r2SCAN predicts that orthorhombic Pt2YCa (Cmcm, #63) has a volumetric mass density of 9.52 g/cm3, a decomposition energy (negative if stable) of 28 meV per atom, a cohesion energy of 5.53 eV per atom and a DOS at E_F of 0.48 per eV per atom. r2SCAN+rVV10 gives triclinic PtNiZnMgS4 (P1, #1) a volumetric mass density of 5.68 g/cm3, a decomposition energy (negative if stable) of 185 meV per atom and a cohesion energy of 4.09 eV per atom.